First-principles data

Crystal, Space group, System, Functional, First plasmon energy E_p (best-conducting or mean polarisation) [eV]
MgPt4Al4, I4/mmm, "wavelength: 633, thickness: 10", "PBE, for the best-conducting or the mean polarisation", 18.71